First-principles data

* SrCaAg in I4mm, (100) surface, 9.5 Å film: HSE06 density of states within about 0.2 eV of the Fermi level 0.640 states/eV per atom
* MoMnAs, slab cut parallel to the (110) plane, approximately 8 Å thick, indexed in the ordered unit cell, with Fe on the outermost Mn sites: PBEsol density of states within about 0.2 eV of the Fermi level 0.530 states/eV per atom
* VPt4 in I4/m, (110) surface, 13.0 Å film: rMS-RPBEl density of states within about 0.2 eV of the Fermi level 1.251 states/eV per atom
* hexagonal SrAl in P6₃/mmc, hexagonal: MS-PBEl density of states within about 0.2 eV of the Fermi level 0.538 states/eV per atom
* orthorhombic NbV₂W₃Mo₆ in Cmmm, orthorhombic, (010) slab, 4.7-Å-thick slab: r2SCAN density of states within about 0.2 eV of the Fermi level 1.387 states/eV per atom
* Ta4FeCo in I422: vdW-DF2 density of states within about 0.2 eV of the Fermi level 0.990 states/eV per atom
* eta-Mn₃N₂ in I4/mmm, tetragonal, (110) slab, 5.9-Å-thick slab: HSE06 (remark: not the ground state) density of states within about 0.2 eV of the Fermi level 0.256 states/eV per atom, spin polarisation near the Fermi level 43.51 %, largest spin moment on one atom 3.968 μB
* hexagonal Y₆MnAs₂ in P6̄2m, hexagonal, (101̄0) slab, 13.5-Å-thick slab: PBEsol density of states within about 0.2 eV of the Fermi level 0.882 states/eV per atom, spin polarisation near the Fermi level 12.73 %, largest spin moment on one atom 2.018 μB
* MgSc2Co in P4/mmm, (110) surface, 8.8 Å film: HISS density of states within about 0.2 eV of the Fermi level 0.266 states/eV per atom, largest spin moment on one atom 1.591 μB
* orthorhombic WAlO₄ in Cmmm, orthorhombic, (100) slab, 12.7-Å-thick slab: PBEsol density of states within about 0.2 eV of the Fermi level 0.138 states/eV per atom
* tetragonal MgTi₂Mo in P4/mmm, tetragonal: HSE06 density of states within about 0.2 eV of the Fermi level 0.567 states/eV per atom, mean Fermi velocity 3.449 10⁵ m/s
* tetragonal BaMg₂AuZn in I4mm, tetragonal, (100) slab, 6.7-Å-thick slab: MS1 (remark: doubtful) density of states within about 0.2 eV of the Fermi level 0.702 states/eV per atom
* hexagonal Sc₆IrSb₂ in P6̄2m, hexagonal, (101̄0) slab, 13.2-Å-thick slab: r2SCAN density of states within about 0.2 eV of the Fermi level 1.080 states/eV per atom
* MoPtNi2 in I-4m2, (100) surface, 7.3 Å film: BEEF-vdW (remark: doubtful: the average over energy may be far from the value at the Fermi level itself, and can even change the other way) density of states within about 0.2 eV of the Fermi level 1.044 states/eV per atom
* tetragonal Ti₂Mo₂N₃ in I4/mmm, tetragonal, (100) slab, 6.3-Å-thick slab: vdW-DF3-opt1 density of states within about 0.2 eV of the Fermi level 0.628 states/eV per atom
* orthorhombic ordered PtGe₀.₅Si₀.₅ in Pmc2₁, orthorhombic, (100) slab, 9.1-Å-thick slab: r²SCAN+SOC density of states within about 0.2 eV of the Fermi level 0.345 states/eV per atom
* tetragonal HfAg₃ in P4/nmm, tetragonal, (100) slab, 9.6-Å-thick slab: PBEsol density of states within about 0.2 eV of the Fermi level 0.459 states/eV per atom
* hexagonal LaScNiP₂ in P6₃mc, hexagonal, (101̄0) slab, 10.4-Å-thick slab: r²SCAN+rVV10 density of states within about 0.2 eV of the Fermi level 0.486 states/eV per atom
* Y4ScSe4 in I4/m, (110) surface, 6.2 Å film: r2SCAN density of states within about 0.2 eV of the Fermi level 0.785 states/eV per atom
* tetragonal ZrV₂Ru₃ in P4/mmm, tetragonal, (110) slab, 8.4-Å-thick slab: PBEsol density of states within about 0.2 eV of the Fermi level 1.203 states/eV per atom
* monoclinic W₃Al₈ in C2/m, monoclinic, (100) slab, 8.9-Å-thick slab: r2SCAN density of states within about 0.2 eV of the Fermi level 0.544 states/eV per atom
* RhPt₅, slab cut parallel to the (100) plane, approximately 10 Å thick, with Ir on the outermost Pt sites: PBEsol density of states within about 0.2 eV of the Fermi level 1.674 states/eV per atom
* SrRhBi in P21/m, (010) surface, 6.8 Å film: PBEsol density of states within about 0.2 eV of the Fermi level 0.917 states/eV per atom
* tetragonal Co₂Ni in I4₁/amd, tetragonal, (001) slab, 5.2-Å-thick slab: HSE06 density of states within about 0.2 eV of the Fermi level 0.290 states/eV per atom, spin polarisation near the Fermi level -25.76 %, largest spin moment on one atom 2.177 μB
* trigonal Hf₂Ta₂CN₃ in P3̄m1, trigonal, (112̄0) slab, 7.7-Å-thick slab: HSE06 density of states within about 0.2 eV of the Fermi level 0.328 states/eV per atom
* hexagonal PtPd₅ in P6̄m2, hexagonal, (112̄0) slab, 4.1-Å-thick slab: HSE06 density of states within about 0.2 eV of the Fermi level 1.333 states/eV per atom
* Mg3Y4Ru2 in P2/m, (110) surface, 10.2 Å film: HSE06 density of states within about 0.2 eV of the Fermi level 0.587 states/eV per atom
* Pt2Ni5 in C2/m, (001) surface, 5.7 Å film: PBEsol density of states within about 0.2 eV of the Fermi level 1.671 states/eV per atom, spin polarisation near the Fermi level -64.25 %, largest spin moment on one atom 0.847 μB
* orthorhombic SrCuO₂ in Cmcm, orthorhombic, (100) slab, 5.4-Å-thick slab: HSE06 density of states within about 0.2 eV of the Fermi level 0.274 states/eV per atom
* NbW2Mo in Immm: r2SCAN density of states within about 0.2 eV of the Fermi level 0.404 states/eV per atom, mean Fermi velocity 7.816 10⁵ m/s
* tetragonal Ti₂PdSi₂ in P4/mbm, tetragonal, (100) slab, 12.4-Å-thick slab: MS-B86bl density of states within about 0.2 eV of the Fermi level 0.658 states/eV per atom
* rhombohedral Zr₂GaC in R3̄m, rhombohedral, (112̄0) slab, 4.9-Å-thick slab: LDA density of states within about 0.2 eV of the Fermi level 0.744 states/eV per atom